Relaxed structures from a DFT study of Ir(CH2CHCH2)(CO)3 adsorbed on Ir(211) precovered with 2.2 CH2CHCH2 per nm²

They can include metastable forms and reference structures, such as a clean host or a free molecule. Learned potentials proposed many of the starting structures, and made any amorphous part.

A slab (C12H20Ir120), relaxed in rev-vdW-DF2 with the first 60 atoms held:
152
Lattice="13.643 0 0 -2.7286 13.3674 0 0 0 27.5" pbc="T T F"
Ir 6.822 0 6
Ir -0.273 1.337 6
Ir 6.276 2.674 6
Ir -0.819 4.01 6
Ir 5.73 5.347 6
Ir -1.364 6.684 6
Ir 5.184 8.02 6
Ir -1.91 9.357 6
Ir 4.639 10.694 6
Ir -2.456 12.031 6
Ir 2.183 0.446 6.788
Ir 8.732 1.782 6.788
Ir 1.637 3.119 6.788
Ir 8.186 4.456 6.788
Ir 1.091 5.792 6.788
Ir 7.64 7.129 6.788
Ir 0.546 8.466 6.788
Ir 7.094 9.803 6.788
Ir 0 11.139 6.788
Ir 6.549 12.476 6.788
Ir 11.187 0.891 7.575
Ir 4.093 2.228 7.575
Ir 10.642 3.565 7.575
Ir 3.547 4.901 7.575
Ir 10.096 6.238 7.575
Ir 3.002 7.575 7.575
Ir 9.55 8.912 7.575
Ir 2.456 10.248 7.575
Ir 9.004 11.585 7.575
Ir 1.91 12.922 7.575
Ir 0 0 8.363
Ir 6.549 1.337 8.363
Ir -0.546 2.674 8.363
Ir 6.003 4.01 8.363
Ir -1.091 5.347 8.363
Ir 5.457 6.684 8.363
Ir -1.637 8.02 8.363
Ir 4.912 9.357 8.363
Ir -2.183 10.694 8.363
Ir 4.366 12.031 8.363
Ir 9.004 0.446 9.151
Ir 1.91 1.782 9.151
Ir 8.459 3.119 9.151
Ir 1.364 4.456 9.151
Ir 7.913 5.792 9.151
Ir 0.819 7.129 9.151
Ir 7.367 8.466 9.151
Ir 0.273 9.803 9.151
Ir 6.822 11.139 9.151
Ir -0.273 12.476 9.151
Ir 4.366 0.891 9.938
Ir 10.914 2.228 9.938
Ir 3.82 3.565 9.938
Ir 10.369 4.901 9.938
Ir 3.274 6.238 9.938
Ir 9.823 7.575 9.938
Ir 2.729 8.912 9.938
Ir 9.277 10.248 9.938
Ir 2.183 11.585 9.938
Ir 8.732 12.922 9.938
Ir 13.343 1.327 10.72
Ir 6.25 2.669 10.721
Ir 12.797 4.001 10.715
Ir 5.703 5.344 10.717
Ir 12.249 6.678 10.715
Ir 5.157 8.011 10.72
Ir 11.707 9.352 10.721
Ir 4.611 10.685 10.715
Ir 11.16 12.028 10.717
Ir 4.063 13.361 10.715
Ir 2.153 0.437 11.461
Ir 8.702 1.772 11.462
Ir 1.609 3.11 11.458
Ir 8.159 4.449 11.46
Ir 1.06 5.785 11.46
Ir 7.61 7.121 11.461
Ir 0.516 8.456 11.462
Ir 7.066 9.794 11.458
Ir -0.027 11.132 11.459
Ir 6.517 12.469 11.46
Ir 11.186 0.907 12.289
Ir 4.104 2.232 12.284
Ir 10.654 3.565 12.277
Ir 3.559 4.891 12.29
Ir 10.111 6.252 12.303
Ir 3 7.59 12.29
Ir 9.562 8.916 12.284
Ir 2.468 10.248 12.277
Ir 9.016 11.575 12.29
Ir 1.925 12.935 12.303
Ir 0.008 0 13.142
Ir 6.554 1.336 13.126
Ir -0.543 2.671 13.119
Ir 6.014 4.013 13.118
Ir -1.089 5.342 13.119
Ir 5.465 6.684 13.142
Ir -1.632 8.02 13.127
Ir 4.915 9.355 13.119
Ir -2.172 10.697 13.118
Ir 4.368 12.026 13.119
Ir 8.97 0.426 13.778
Ir 1.877 1.778 13.771
Ir 8.439 3.102 13.779
Ir 1.337 4.442 13.783
Ir 7.897 5.779 13.79
Ir 0.784 7.11 13.778
Ir 7.334 8.462 13.771
Ir 0.253 9.785 13.778
Ir 6.794 11.126 13.783
Ir -0.289 12.462 13.79
Ir 4.261 0.862 14.549
Ir 10.261 4.856 14.544
Ir 3.167 6.208 14.492
Ir 9.718 7.546 14.549
Ir 2.076 11.539 14.544
Ir 8.624 12.892 14.492
Ir 10.868 2.187 14.578
Ir 3.743 3.585 14.569
Ir 2.682 8.871 14.578
Ir 9.2 10.269 14.569
H 12.683 3.167 16.346
C 11.593 3.244 16.422
H 5.716 3.926 16.39
H 4.495 9.84 16.353
C 3.405 9.923 16.424
H 11.173 10.61 16.39
C 4.948 1.244 16.496
H 6.035 1.405 16.482
C 4.632 3.787 16.486
C 11.035 4.603 16.481
C 10.402 7.93 16.497
H 11.489 8.089 16.484
C 10.09 10.473 16.487
C 2.853 11.284 16.48
C 4.135 2.446 16.619
C 9.59 9.133 16.619
C 10.851 2.062 16.726
H 11.786 5.383 16.662
C 2.655 8.745 16.726
H 3.607 12.062 16.658
H 3.135 2.317 17.042
H 8.589 9.006 17.042
H 4.645 0.415 17.144
H 11.398 1.187 17.085
H 9.832 2.156 17.117
H 4.127 4.566 17.065
H 10.096 7.101 17.144
H 3.196 7.866 17.087
H 1.635 8.845 17.112
H 9.585 11.253 17.064
H 10.167 4.703 17.153
H 1.986 11.39 17.152

A slab (C12H20Ir120), relaxed in rev-vdW-DF2 with the first 60 atoms held:
152
Lattice="13.643 0 0 -2.7286 13.3674 0 0 0 27.5" pbc="T T F"
Ir 6.822 0 6
Ir -0.273 1.337 6
Ir 6.276 2.674 6
Ir -0.819 4.01 6
Ir 5.73 5.347 6
Ir -1.364 6.684 6
Ir 5.184 8.02 6
Ir -1.91 9.357 6
Ir 4.639 10.694 6
Ir -2.456 12.031 6
Ir 2.183 0.446 6.788
Ir 8.732 1.782 6.788
Ir 1.637 3.119 6.788
Ir 8.186 4.456 6.788
Ir 1.091 5.792 6.788
Ir 7.64 7.129 6.788
Ir 0.546 8.466 6.788
Ir 7.094 9.803 6.788
Ir 0 11.139 6.788
Ir 6.549 12.476 6.788
Ir 11.187 0.891 7.575
Ir 4.093 2.228 7.575
Ir 10.642 3.565 7.575
Ir 3.547 4.901 7.575
Ir 10.096 6.238 7.575
Ir 3.002 7.575 7.575
Ir 9.55 8.912 7.575
Ir 2.456 10.248 7.575
Ir 9.004 11.585 7.575
Ir 1.91 12.922 7.575
Ir 0 0 8.363
Ir 6.549 1.337 8.363
Ir -0.546 2.674 8.363
Ir 6.003 4.01 8.363
Ir -1.091 5.347 8.363
Ir 5.457 6.684 8.363
Ir -1.637 8.02 8.363
Ir 4.912 9.357 8.363
Ir -2.183 10.694 8.363
Ir 4.366 12.031 8.363
Ir 9.004 0.446 9.151
Ir 1.91 1.782 9.151
Ir 8.459 3.119 9.151
Ir 1.364 4.456 9.151
Ir 7.913 5.792 9.151
Ir 0.819 7.129 9.151
Ir 7.367 8.466 9.151
Ir 0.273 9.803 9.151
Ir 6.822 11.139 9.151
Ir -0.273 12.476 9.151
Ir 4.366 0.891 9.938
Ir 10.914 2.228 9.938
Ir 3.82 3.565 9.938
Ir 10.369 4.901 9.938
Ir 3.274 6.238 9.938
Ir 9.823 7.575 9.938
Ir 2.729 8.912 9.938
Ir 9.277 10.248 9.938
Ir 2.183 11.585 9.938
Ir 8.732 12.922 9.938
Ir 13.343 1.337 10.718
Ir 6.246 2.671 10.713
Ir 12.796 4.003 10.719
Ir 5.702 5.345 10.719
Ir 12.251 6.678 10.718
Ir 5.157 8.021 10.718
Ir 11.703 9.355 10.713
Ir 4.61 10.687 10.719
Ir 11.159 12.029 10.719
Ir 4.065 13.362 10.718
Ir 2.154 0.443 11.462
Ir 8.701 1.776 11.461
Ir 1.61 3.116 11.456
Ir 8.151 4.452 11.459
Ir 1.061 5.79 11.463
Ir 7.611 7.127 11.462
Ir 0.515 8.46 11.461
Ir 7.067 9.8 11.456
Ir -0.035 11.136 11.459
Ir 6.518 12.474 11.463
Ir 11.199 0.879 12.291
Ir 4.113 2.22 12.303
Ir 10.643 3.576 12.29
Ir 3.557 4.909 12.277
Ir 10.107 6.24 12.284
Ir 3.013 7.562 12.291
Ir 9.57 8.904 12.303
Ir 2.457 10.26 12.29
Ir 9.014 11.593 12.277
Ir 1.921 12.924 12.284
Ir 0.007 0.007 13.117
Ir 6.55 1.342 13.116
Ir -0.533 2.675 13.145
Ir 6.002 4.013 13.125
Ir -1.087 5.345 13.12
Ir 5.465 6.691 13.117
Ir -1.636 8.026 13.116
Ir 4.924 9.359 13.145
Ir -2.184 10.697 13.125
Ir 4.37 12.028 13.12
Ir 8.966 0.453 13.778
Ir 1.889 1.794 13.79
Ir 8.425 3.122 13.784
Ir 1.337 4.463 13.777
Ir 7.882 5.783 13.772
Ir 0.78 7.136 13.778
Ir 7.346 8.478 13.79
Ir 0.24 9.805 13.784
Ir 6.794 11.146 13.777
Ir -0.304 12.467 13.772
Ir 10.802 2.215 14.492
Ir 3.706 3.568 14.543
Ir 2.617 8.899 14.492
Ir 9.163 10.252 14.543
Ir 4.255 0.878 14.55
Ir 10.306 4.853 14.569
Ir 3.217 6.258 14.578
Ir 9.713 7.561 14.55
Ir 2.12 11.536 14.57
Ir 8.673 12.941 14.578
H 12.261 5.321 16.382
C 4.294 5.576 16.424
H 5.264 6.079 16.352
H 4.074 12.002 16.383
C 9.746 12.262 16.426
H 10.714 12.77 16.358
C 5.045 0.798 16.494
H 6.108 1.078 16.476
C 4.317 4.107 16.48
C 11.211 5.02 16.483
C 10.501 7.482 16.495
H 11.563 7.763 16.477
C 9.775 10.793 16.479
C 3.024 11.703 16.483
C 10.226 6.057 16.618
C 2.04 12.741 16.618
H 5.314 3.685 16.66
C 3.143 6.367 16.726
H 10.775 10.375 16.657
C 8.591 13.048 16.726
H 9.258 5.782 17.046
H 1.072 12.467 17.046
H 11.468 0.701 17.087
H 4.442 1.442 17.143
H 11.057 4.107 17.063
H 2.244 5.878 17.114
H 3.298 7.388 17.086
H 9.897 8.125 17.144
H 2.868 10.789 17.064
H 7.693 12.553 17.11
H 3.558 3.671 17.15
H 9.019 10.354 17.15

A slab (C12H20Ir120), relaxed in rev-vdW-DF2 with the first 60 atoms held:
152
Lattice="13.643 0 0 -2.7286 13.3674 0 0 0 27.5" pbc="T T F"
Ir 6.822 0 6
Ir -0.273 1.337 6
Ir 6.276 2.674 6
Ir -0.819 4.01 6
Ir 5.73 5.347 6
Ir -1.364 6.684 6
Ir 5.184 8.02 6
Ir -1.91 9.357 6
Ir 4.639 10.694 6
Ir -2.456 12.031 6
Ir 2.183 0.446 6.788
Ir 8.732 1.782 6.788
Ir 1.637 3.119 6.788
Ir 8.186 4.456 6.788
Ir 1.091 5.792 6.788
Ir 7.64 7.129 6.788
Ir 0.546 8.466 6.788
Ir 7.094 9.803 6.788
Ir 0 11.139 6.788
Ir 6.549 12.476 6.788
Ir 11.187 0.891 7.575
Ir 4.093 2.228 7.575
Ir 10.642 3.565 7.575
Ir 3.547 4.901 7.575
Ir 10.096 6.238 7.575
Ir 3.002 7.575 7.575
Ir 9.55 8.912 7.575
Ir 2.456 10.248 7.575
Ir 9.004 11.585 7.575
Ir 1.91 12.922 7.575
Ir 0 0 8.363
Ir 6.549 1.337 8.363
Ir -0.546 2.674 8.363
Ir 6.003 4.01 8.363
Ir -1.091 5.347 8.363
Ir 5.457 6.684 8.363
Ir -1.637 8.02 8.363
Ir 4.912 9.357 8.363
Ir -2.183 10.694 8.363
Ir 4.366 12.031 8.363
Ir 9.004 0.446 9.151
Ir 1.91 1.782 9.151
Ir 8.459 3.119 9.151
Ir 1.364 4.456 9.151
Ir 7.913 5.792 9.151
Ir 0.819 7.129 9.151
Ir 7.367 8.466 9.151
Ir 0.273 9.803 9.151
Ir 6.822 11.139 9.151
Ir -0.273 12.476 9.151
Ir 4.366 0.891 9.938
Ir 10.914 2.228 9.938
Ir 3.82 3.565 9.938
Ir 10.369 4.901 9.938
Ir 3.274 6.238 9.938
Ir 9.823 7.575 9.938
Ir 2.729 8.912 9.938
Ir 9.277 10.248 9.938
Ir 2.183 11.585 9.938
Ir 8.732 12.922 9.938
Ir 13.343 1.328 10.718
Ir 6.25 2.664 10.719
Ir 12.798 4.002 10.718
Ir 5.705 5.339 10.716
Ir 12.251 6.677 10.715
Ir 5.155 8.013 10.717
Ir 11.706 9.352 10.722
Ir 4.612 10.688 10.718
Ir 11.159 12.027 10.715
Ir 4.063 13.366 10.717
Ir 2.152 0.44 11.458
Ir 8.703 1.773 11.46
Ir 1.611 3.11 11.462
Ir 8.163 4.448 11.459
Ir 1.064 5.783 11.459
Ir 7.609 7.119 11.463
Ir 0.515 8.456 11.463
Ir 7.062 9.793 11.458
Ir -0.032 11.131 11.459
Ir 6.517 12.471 11.461
Ir 11.189 0.907 12.29
Ir 4.095 2.245 12.29
Ir 10.655 3.563 12.278
Ir 3.566 4.899 12.279
Ir 10.117 6.251 12.304
Ir 3.014 7.588 12.303
Ir 9.559 8.915 12.284
Ir 2.467 10.254 12.284
Ir 9.01 11.577 12.288
Ir 1.916 12.912 12.289
Ir 0.001 0 13.138
Ir 6.553 1.342 13.149
Ir -0.538 2.675 13.123
Ir 6.018 4.011 13.119
Ir -1.078 5.346 13.126
Ir 5.465 6.68 13.123
Ir -1.629 8.016 13.121
Ir 4.913 9.353 13.124
Ir -2.184 10.694 13.117
Ir 4.366 12.03 13.111
Ir 8.968 0.426 13.776
Ir 1.875 1.761 13.777
Ir 8.437 3.101 13.777
Ir 1.347 4.441 13.778
Ir 7.902 5.779 13.792
Ir 0.805 7.114 13.792
Ir 7.334 8.463 13.773
Ir 0.24 9.799 13.772
Ir 6.791 11.123 13.783
Ir -0.306 12.462 13.782
Ir 4.257 0.86 14.491
Ir 10.263 4.855 14.544
Ir 3.171 6.193 14.544
Ir 9.718 7.547 14.549
Ir 2.622 8.883 14.55
Ir 8.62 12.891 14.492
Ir 10.869 2.187 14.577
Ir 3.777 3.524 14.578
Ir 9.198 10.27 14.569
Ir 2.103 11.607 14.569
C 11.585 3.239 16.427
H 12.676 3.16 16.356
H 5.588 4.497 16.352
C 4.498 4.577 16.425
H 11.18 10.614 16.38
H 4.082 11.949 16.385
C 11.028 4.598 16.485
C 3.942 5.937 16.482
C 10.406 7.935 16.494
H 11.494 8.094 16.478
C 3.313 9.268 16.494
H 4.4 9.429 16.478
C 10.097 10.479 16.482
C 2.999 11.811 16.483
C 9.596 9.14 16.619
C 2.5 10.471 16.617
C 10.84 2.058 16.725
C 3.751 3.397 16.726
H 11.779 5.378 16.669
H 4.693 6.717 16.664
H 8.598 9.014 17.047
H 1.502 10.343 17.044
H 11.384 1.18 17.085
H 9.819 2.151 17.109
H 4.293 2.519 17.087
H 2.732 3.495 17.114
H 10.103 7.106 17.143
H 3.01 8.439 17.144
H 9.596 11.261 17.059
H 2.494 12.591 17.061
H 10.158 4.698 17.154
H 3.072 6.039 17.151

A slab (C12H20Ir120), relaxed in rev-vdW-DF2 with the first 60 atoms held:
152
Lattice="13.643 0 0 -2.7286 13.3674 0 0 0 27.5" pbc="T T F"
Ir 6.822 0 6
Ir -0.273 1.337 6
Ir 6.276 2.674 6
Ir -0.819 4.01 6
Ir 5.73 5.347 6
Ir -1.364 6.684 6
Ir 5.184 8.02 6
Ir -1.91 9.357 6
Ir 4.639 10.694 6
Ir -2.456 12.031 6
Ir 2.183 0.446 6.788
Ir 8.732 1.782 6.788
Ir 1.637 3.119 6.788
Ir 8.186 4.456 6.788
Ir 1.091 5.792 6.788
Ir 7.64 7.129 6.788
Ir 0.546 8.466 6.788
Ir 7.094 9.803 6.788
Ir 0 11.139 6.788
Ir 6.549 12.476 6.788
Ir 11.187 0.891 7.575
Ir 4.093 2.228 7.575
Ir 10.642 3.565 7.575
Ir 3.547 4.901 7.575
Ir 10.096 6.238 7.575
Ir 3.002 7.575 7.575
Ir 9.55 8.912 7.575
Ir 2.456 10.248 7.575
Ir 9.004 11.585 7.575
Ir 1.91 12.922 7.575
Ir 0 0 8.363
Ir 6.549 1.337 8.363
Ir -0.546 2.674 8.363
Ir 6.003 4.01 8.363
Ir -1.091 5.347 8.363
Ir 5.457 6.684 8.363
Ir -1.637 8.02 8.363
Ir 4.912 9.357 8.363
Ir -2.183 10.694 8.363
Ir 4.366 12.031 8.363
Ir 9.004 0.446 9.151
Ir 1.91 1.782 9.151
Ir 8.459 3.119 9.151
Ir 1.364 4.456 9.151
Ir 7.913 5.792 9.151
Ir 0.819 7.129 9.151
Ir 7.367 8.466 9.151
Ir 0.273 9.803 9.151
Ir 6.822 11.139 9.151
Ir -0.273 12.476 9.151
Ir 4.366 0.891 9.938
Ir 10.914 2.228 9.938
Ir 3.82 3.565 9.938
Ir 10.369 4.901 9.938
Ir 3.274 6.238 9.938
Ir 9.823 7.575 9.938
Ir 2.729 8.912 9.938
Ir 9.277 10.248 9.938
Ir 2.183 11.585 9.938
Ir 8.732 12.922 9.938
Ir 13.344 1.333 10.719
Ir 6.248 2.671 10.715
Ir 12.796 4.007 10.717
Ir 5.702 5.345 10.719
Ir 12.25 6.68 10.717
Ir 5.156 8.019 10.717
Ir 11.704 9.358 10.717
Ir 4.61 10.688 10.715
Ir 11.159 12.024 10.718
Ir 4.065 13.363 10.72
Ir 2.152 0.442 11.463
Ir 8.701 1.778 11.463
Ir 1.61 3.115 11.459
Ir 8.156 4.453 11.459
Ir 1.058 5.79 11.463
Ir 7.61 7.127 11.462
Ir 0.516 8.461 11.46
Ir 7.064 9.797 11.458
Ir -0.032 11.136 11.456
Ir 6.517 12.472 11.459
Ir 11.203 0.894 12.286
Ir 4.117 2.224 12.304
Ir 10.66 3.558 12.303
Ir 3.558 4.908 12.279
Ir 10.106 6.247 12.277
Ir 3.008 7.561 12.29
Ir 9.558 8.896 12.29
Ir 2.459 10.258 12.288
Ir 9.006 11.597 12.289
Ir 1.921 12.923 12.285
Ir 0.005 0.003 13.115
Ir 6.555 1.345 13.121
Ir -0.533 2.68 13.123
Ir 6.014 4.015 13.125
Ir -1.089 5.348 13.129
Ir 5.463 6.686 13.122
Ir -1.635 8.025 13.113
Ir 4.912 9.358 13.138
Ir -2.182 10.694 13.145
Ir 4.366 12.031 13.118
Ir 8.975 0.438 13.772
Ir 1.893 1.793 13.791
Ir 8.441 3.129 13.793
Ir 1.339 4.463 13.779
Ir 7.888 5.799 13.779
Ir 0.779 7.134 13.778
Ir 7.324 8.473 13.777
Ir 0.237 9.806 13.781
Ir 6.787 11.142 13.782
Ir -0.306 12.467 13.771
Ir 4.256 0.875 14.55
Ir 3.705 3.566 14.544
Ir 10.256 4.905 14.544
Ir 2.614 8.898 14.492
Ir 9.165 10.235 14.491
Ir 10.806 2.214 14.55
Ir 3.217 6.258 14.578
Ir 9.762 7.594 14.578
Ir 2.12 11.536 14.569
Ir 8.668 12.872 14.57
H 5.269 6.056 16.347
C 4.295 5.561 16.425
C 10.837 6.913 16.427
H 11.806 7.419 16.359
H 4.079 11.994 16.381
H 10.623 13.336 16.383
C 5.034 0.779 16.497
H 6.095 1.065 16.486
C 11.595 2.131 16.494
H 12.658 2.409 16.477
C 4.309 4.093 16.486
C 10.864 5.444 16.482
C 3.031 11.689 16.483
C 9.573 13.036 16.483
C 11.318 0.706 16.618
C 2.039 12.718 16.619
H 5.304 3.665 16.67
H 11.864 5.026 16.661
C 3.153 6.364 16.727
C 9.683 7.7 16.727
H 10.349 0.433 17.046
H 1.073 12.437 17.047
H 4.424 1.417 17.147
H 10.992 2.776 17.143
H 2.25 5.883 17.117
H 8.784 7.208 17.111
H 3.318 7.383 17.085
H 9.834 8.721 17.087
H 2.881 10.771 17.057
H 9.417 12.122 17.063
H 3.546 3.662 17.154
H 10.108 5.005 17.152

A slab (C18H25Ir121O3), relaxed in rev-vdW-DF2 with the first 60 atoms held:
167
Lattice="13.643 0 0 -2.7286 13.3674 0 0 0 25" pbc="T T F"
Ir 6.822 0 6
Ir -0.273 1.337 6
Ir 6.276 2.674 6
Ir -0.819 4.01 6
Ir 5.73 5.347 6
Ir -1.364 6.684 6
Ir 5.184 8.02 6
Ir -1.91 9.357 6
Ir 4.639 10.694 6
Ir -2.456 12.031 6
Ir 2.183 0.446 6.788
Ir 8.732 1.782 6.788
Ir 1.637 3.119 6.788
Ir 8.186 4.456 6.788
Ir 1.091 5.792 6.788
Ir 7.64 7.129 6.788
Ir 0.546 8.466 6.788
Ir 7.094 9.803 6.788
Ir 0 11.139 6.788
Ir 6.549 12.476 6.788
Ir 11.187 0.891 7.575
Ir 4.093 2.228 7.575
Ir 10.642 3.565 7.575
Ir 3.547 4.901 7.575
Ir 10.096 6.238 7.575
Ir 3.002 7.575 7.575
Ir 9.55 8.912 7.575
Ir 2.456 10.248 7.575
Ir 9.004 11.585 7.575
Ir 1.91 12.922 7.575
Ir 0 0 8.363
Ir 6.549 1.337 8.363
Ir -0.546 2.674 8.363
Ir 6.003 4.01 8.363
Ir -1.091 5.347 8.363
Ir 5.457 6.684 8.363
Ir -1.637 8.02 8.363
Ir 4.912 9.357 8.363
Ir -2.183 10.694 8.363
Ir 4.366 12.031 8.363
Ir 9.004 0.446 9.151
Ir 1.91 1.782 9.151
Ir 8.459 3.119 9.151
Ir 1.364 4.456 9.151
Ir 7.913 5.792 9.151
Ir 0.819 7.129 9.151
Ir 7.367 8.466 9.151
Ir 0.273 9.803 9.151
Ir 6.822 11.139 9.151
Ir -0.273 12.476 9.151
Ir 4.366 0.891 9.938
Ir 10.914 2.228 9.938
Ir 3.82 3.565 9.938
Ir 10.369 4.901 9.938
Ir 3.274 6.238 9.938
Ir 9.823 7.575 9.938
Ir 2.729 8.912 9.938
Ir 9.277 10.248 9.938
Ir 2.183 11.585 9.938
Ir 8.732 12.922 9.938
Ir 13.354 1.333 10.699
Ir 6.254 2.664 10.711
Ir 12.799 4.007 10.705
Ir 5.709 5.34 10.712
Ir 12.254 6.683 10.71
Ir 5.156 8.018 10.717
Ir 11.71 9.359 10.716
Ir 4.615 10.69 10.723
Ir 11.172 12.031 10.704
Ir 4.078 13.356 10.72
Ir 2.156 0.424 11.481
Ir 8.7 1.753 11.503
Ir 1.611 3.114 11.452
Ir 8.163 4.441 11.459
Ir 1.064 5.788 11.455
Ir 7.61 7.125 11.459
Ir 0.52 8.479 11.469
Ir 7.064 9.81 11.489
Ir -0.028 11.155 11.515
Ir 6.525 12.472 11.499
Ir 11.178 0.909 12.282
Ir 4.107 2.218 12.257
Ir 10.656 3.563 12.27
Ir 3.584 4.901 12.277
Ir 10.113 6.256 12.298
Ir 3.007 7.588 12.281
Ir 9.559 8.914 12.275
Ir 2.456 10.251 12.342
Ir 9 11.571 12.284
Ir 1.921 12.924 12.303
Ir 13.603 0.02 13.071
Ir 6.531 1.346 13.114
Ir -0.531 2.69 13.095
Ir 6.023 4.007 13.124
Ir -1.085 5.352 13.104
Ir 5.466 6.675 13.117
Ir -1.635 8.019 13.119
Ir 4.912 9.337 13.108
Ir 11.443 10.692 13.099
Ir 4.351 12.022 13.082
Ir 1.874 1.803 13.754
Ir 8.455 3.122 13.785
Ir 1.362 4.462 13.78
Ir 7.9 5.777 13.79
Ir 0.783 7.124 13.772
Ir 7.349 8.443 13.772
Ir 0.22 9.775 13.797
Ir 8.963 0.46 13.869
Ir 6.793 11.093 13.861
Ir -0.419 12.495 13.928
Ir 3.704 3.513 14.539
Ir 10.279 4.864 14.538
Ir 3.175 6.21 14.522
Ir 8.711 12.906 14.499
Ir 4.274 0.94 14.587
Ir 10.953 2.223 14.578
Ir 9.734 7.536 14.552
Ir 2.646 8.857 14.606
Ir 9.251 10.248 14.562
Ir 2.2 11.527 14.594
C 8.35 0.236 15.92
C 6.226 11.133 15.933
C -1.257 12.952 15.868
H 4.569 13.323 15.925
H 5.164 10.891 15.995
H 12.909 3.326 16.127
C 6.55 12.528 16.111
C 11.83 3.331 16.316
O -2.32 13.257 16.3
H 8.565 1.172 16.441
C 11.19 4.648 16.421
H 11.214 10.478 16.406
Ir 0.584 12.462 16.431
C 4.506 3.129 16.451
H 5.443 3.705 16.498
C 3.833 6.664 16.457
C 10.41 7.844 16.514
H 11.498 7.997 16.519
C 3.534 8.106 16.534
H 6.867 10.436 16.483
C 10.126 10.379 16.487
C 2.648 11.777 16.495
C 4.705 1.656 16.585
H 11.898 5.475 16.565
H 4.9 6.418 16.552
C 9.605 9.048 16.624
H 7.527 12.772 16.57
H 5.765 1.371 16.688
C 11.214 2.106 16.713
C 2.207 8.591 16.712
H 4.373 8.791 16.701
H 1.404 7.861 16.857
H 11.876 1.284 17
H 8.602 8.927 17.044
H 3.747 3.542 17.137
H 10.358 4.685 17.143
H 3.215 6.042 17.123
H 10.084 7.011 17.145
H 9.655 11.17 17.079
H 2.049 9.542 17.215
H 10.264 2.149 17.257
O 3.441 11.66 17.368
C 3.802 0.888 17.499
H 2.865 1.425 17.706
C 0.089 11.582 17.993
H 4.291 0.596 18.439
O -0.222 11.021 18.961
